Simulation summary

ruarsite (RuAsS) in P2_1/c
functional: r2SCAN+rVV10
atomic volume: 16.1 Å3/atom